DFT results

Calculations on an isolated B⁰–As⁰ atom pair (lowest-energy state found, with respect to the isolated atoms) with scalar-relativistic MP2 (remark: not checked against measurements) yield an interatomic potential energy U(r) at r = 0.1 Å of 11470.2 eV, an interatomic potential energy U(r) at r = 0.125 Å of 7942.2 eV, an interatomic potential energy U(r) at r = 0.15 Å of 5734.3 eV, an interatomic potential energy U(r) at r = 0.2 Å of 3257.3 eV, an interatomic potential energy U(r) at r = 0.25 Å of 2032.5 eV and an interatomic potential energy U(r) at r = 0.3 Å of 1369.6 eV.